bare bixbyite In2O3(111), top In atom (originally bonded to 5 O) carrying 3 acac (the surface has 3 H on its O atoms), 1.78 nm² cell
functional: r2SCAN+rVV10
remark: a state may be metastable; crowded by its periodic images
Bader charge of the In atom: 2.02 e
summed ligand Bader charge: -2.28 e
distance the In atom is displaced outwards: 1.02 Å
minimum In-surface bond length: 2.15 Å
no. of In-surface bonds left: 3